First-principles data

amorphous In-Ga-Zn oxide (In:Ga:Zn = 3:1:1), O atom (bonded to 4 In; 3.93 Å from the defect) at interstitial H (charge +1; as a hydroxyl; nearest metals In at 2.6 Å, In at 2.7 Å, Zn at 2.9 Å, In at 2.9 Å and In at 3.1 Å) | HSE06 on r2SCAN geometries (remark: such values missed their lab check; a learned potential made the glass) | quadrupole coupling C_Q of ¹⁷O 2.56 MHz
amorphous multicomponent oxide with In, Ga and Zn cations in a mole ratio of 1:3:6, O atom (bonded to 4 Zn; 2.87 Å from the defect) at an O vacancy holding one H (charge -1; as H on metal; the missing O was bonded to 1 In, 2 Ga and 1 Zn; nearest metals Ga at 1.7 Å, Ga at 1.7 Å, Zn at 1.9 Å, In at 2.6 Å and Ga at 3.2 Å) | r2SCAN (remark: such values missed their lab check; a learned potential made the glass; metals trap two of the electrons, and in HSE06 such forms are almost never as stable as charge +1) | quadrupole coupling C_Q of ¹⁷O -1.15 MHz | field-gradient asymmetry η 0.49